{"formula": "Cu with 0.12% Zr, 130 nm grains and Σ5(310) boundaries", "xc": "PBE activation and segregation energies in a Korhonen-type stress, solute and void model", "log10 lifetime (h)": 6.39}